First-principles data

## β-gallium oxide, O self-interstitial, charge +1, spin 1/2, about C1 symmetry, nucleus: Ga with 6 O at 1.90 to 2.03 Å, 2.0 Å from the atom with the most spin
DD-PBE0 on HSE06 geometries results
quadrupole coupling eQVzz/h of ⁶⁹Ga: -5.52 MHz
net spin on the atom (in its Voronoi cell): 0.001 electrons

## wurtzite gallium nitride [P6_3mc], Pt at the Ga position, charge 0, spin 3/2, about C3v symmetry, nucleus: Ga with 4 N at 1.95 to 1.96 Å, 5.17 Å from the atom with the most spin
DD-PBE0 on HSE06 geometries results
quadrupole coupling eQVzz/h of ⁶⁹Ga: 3.23 MHz
net spin on the atom (in its Voronoi cell): 0.001 electrons